Computed values

Compound  Space group  Case  Functional  Remark  Surface energy per unit area [J m⁻²]
tetragonal LaO4V(100) slab  P4/nbm, tetragonal  slab thickness = 5.7 Å  DFT-HSE06  -  0.37
trigonal Cl6CsInMn(11-20) slab  P312, trigonal  slab thickness = 9.8 Å  vdW-DF2  doubtful: it includes the strain energy of another functional's geometry  0.22
monoclinic Ba2O4Si(010) slab  P21/m, monoclinic  slab thickness = 5.7 Å  DFT-r2SCAN  -  0.59
tetragonal FeMoTi2(110) slab  P4/mmm, tetragonal  slab thickness = 8.5 Å  PET-OMat-S (machine-learned potential)  -  2.22